La6InPb3 [Pmm2] by PET-MAD-S 1.6 (machine-learned potential) → shear modulus (Hill average) 18.81 GPa, Young's modulus (Hill average) 49.24 GPa, Poisson's ratio (Hill average) 0.309, longitudinal speed of sound in a polycrystal 2.965 km/s, transverse speed of sound in a polycrystal 1.559 km/s, elastic Debye temperature 160.7 K
AgNi2AlO4 [I-42m] by SevenNet-l3i5 (machine-learned potential) (remark: doubtful: the cells may differ in a second way, such as a distortion that only some of them made, so their differences needn't come from the stated change; without LO-TO splitting) → top optical phonon 666 cm-1
CCl2F2 [Fdd2], at 6 GPa by rVV10 (remark: without LO-TO splitting) → top optical phonon 1028 cm-1
ZnIn3PTe3Se [P1] by PBEsol → energy of formation -0.3 eV/atom
digallium tritelluride (Ga2Te3) [I4_1md], (001)-plane biaxial strain: +1.5% by PET-MAD-S 1.6 (machine-learned potential) → volume 36 Å³/atom
CaMgPb [Pnma] by PBEsol → density of states within about 0.4 eV of the Fermi level 0.218 states/eV per atom, shear modulus (Hill average) 27.91 GPa, Young's modulus (Hill average) 67.96 GPa, Poisson's ratio (Hill average) 0.217, longitudinal speed of sound in a polycrystal 3.740 km/s, transverse speed of sound in a polycrystal 2.248 km/s
ordered InP0.5Sb0.5 [I-42d] by r2SCAN → mean electron mass 0.03 m_e
Mo2Ru4AgAl [R-3m] by r2SCAN (remark: doubtful) → resistivity from phonons at 300 K (in the basal plane) 64.11 μΩ cm, resistivity from phonons at 300 K (along c) 42.26 μΩ cm, electron-phonon coupling constant λ 0.252, electrons' mean free path at 300 K 10.52 nm